| Compound | Symmetry | Case | Method | G0W0 quasiparticle energy of the lowest unoccupied d level measured from E_C (r2SCAN start) [eV] |
|---|---|---|---|---|
| Mg3VO4 | P2/c | start: r²SCAN | spin-polarised G0W0@r²SCAN | 1.42 |